First-principles data

* (110)-oriented MnCrVTi surface in P4mm, 8.2-Å-thick slab: vdW-DF2 (remark: doubtful: the cells may be in different spin or electronic states, so their differences needn't come from the stated change) work function 4.2 eV
* MoZr2Hf2C5 in R3m, neutral Mo antisite on the Zr site (site 2 of 2), 30-atom supercell, referenced to the pure elements: r2SCAN formation energy 2.2 eV
* Cr3Zr2Si in P63/mmc, Ti dopant on a Cr site, 1 in every 18 substituted: r2SCAN lattice constant a 4.980 Å, lattice constant c 8.408 Å, mean distance from the doped site to its 6 nearest neighbours 2.585 Å, change in volume per atom 1.142 %
* tetragonal VLaO4, Se dopant on a vanadium site, 1 in every 8 substituted: vdW-DF-cx (remark: doubtful: it includes the strain energy of another functional's geometry) substitution energy 8.1 eV
* TlNa3I4 in Cmmm: PBEsol formation energy -1.2 eV per atom
* HgCdMg2Te4 in I-4, Sb dopant on a Te site, 1 in every 16 substituted: WC (remark: doubtful: it includes the strain energy of another functional's geometry) substitution energy 1.7 eV
* NbRu2Al in Fm-3m, Ca substituting for Nb, 1 in 8: HSE06 substitution energy 4.3 eV
* Hf6CuZn5 in Immm, (001) surface, 6.9 Å film: rev-vdW-DF2 work function 4.5 eV
* chalcopyrite AgInS2 in I-42d, Ga substituting for In, 1 in 10: PET-OMat-S (machine-learned potential) substitution energy -0.2 eV
* SnHf2GeO8 in Pmmm, neutral Hf vacancy (site 2 of 3), 24 atoms/cell: PBEsol net spin moment of the cell 3.925 μB, largest spin moment on one atom 0.492 μB
* (100)-oriented AuPd2Y2 surface in P4/mbm, 3.7-Å-thick slab: LDA (remark: doubtful) density of states within about 0.2 eV of the Fermi level 1.015 states/eV per atom
* Al2Co3Ni in P4/mmm: HSE12s (remark: doubtful: the cell isn't fully relaxed) theoretical band gap 0.0 eV